RPBE predicts that W in hcp Ru at the symmetric tilt grain boundary with boundary plane (11-23) and rotation axis [1-100] (one solute atom per 0.83 nm²) (remark: the same calculation in r2SCAN missed its lab check) has an energy change on moving the solute from a substitutional site in bulk Ru to the most stable segregation site of -0.27 eV. r²SCAN predicts that tungsten at the coincidence-lattice interface of ruthenium (0001) with the titanium-terminated (111) face of TiN (substituting on the most open Ru site, one solute atom per 1.01 nm², matched at 16:13 surface cells, rotated by 13.9°, TiN strained by 0.3% and 0.3%) (remark: not checked against measurements; an idealized interface, with no sites tried inside the TiN) has a segregation energy relative to a substitutional site in bulk Ru (negative = favorable segregation) of 0.31 eV.